Calculated properties

At the ωB97M(2) with measured sublimation enthalpies level, the reaction Ru(Me-amd)2(CO)2(g) + 17/2 O2(g) → Ru(s) + 6 CO2(g) + 4 HCN(g) + 7 H2O(g) (Me-amd: N,N'-dimethylacetamidinate) (remark: the same calculation in ωB97M-V missed its lab check) shows an enthalpy of reaction at 298 K of -32.62 eV.

According to ωB97M(2) with measured sublimation enthalpies, the reaction 1/2 [NiCl2]2(g) + 1/3 B2H6(g) → Ni(s) + 2/3 BCl3(g) + H2(g) (remark: the same calculation in ωB97M-V missed its lab check) has an enthalpy of reaction at 298 K of -1.31 eV.

According to CCSD(T) with measured sublimation enthalpies, the reaction Ir(C2H4)2(acac)(g) + N2H4(g) → Ir(s) + 5/2 C2H4(g) + 2 HCN(g) + 2 CO(g) + 7/2 H2(g) (acac: acetylacetonate) has an enthalpy of reaction at 298 K of 3.34 eV.

According to ωB97M(2) with measured sublimation enthalpies and rev-vdW-DF2's formation energy of the solid, the reaction MoO2Br2(g) + 3 SiHCl3(g) + 5 H2(g) → MoSi2(s) + SiBr2(g) + 9 HCl(g) + 2 H2O(g) (remark: the same calculation in ωB97M-V missed its lab check) has an enthalpy of reaction at 298 K of 5.32 eV.

According to ωB97M-V with measured sublimation enthalpies, the reaction 4 Zn(C2H5)2(g) + WOF4(g) → W(s) + 4 Zn(C2H5)F(g) + 7/2 C2H4(g) + CO(g) + 3 H2(g) (remark: this method missed its lab check) has an enthalpy of reaction at 298 K of 3.47 eV.